Computed values

| compound | space group | theory | remark | calculated Eg [eV] |
|---|---|---|---|---|
| Hg2CdZnSe4 | P-42m | HSE06 | - | 0.79 |
| stannite Cu2HgSiTe4 | I-42m, no. 121 | HSE06 | - | 0.83 |
| Tm4B6O15 | C2/c | HSE06 | 4f levels left out | 7.51 |
| K4Sr28Sn11Bi28 | P-4, no. 81 | r2SCAN+rVV10 | - | 0.47 |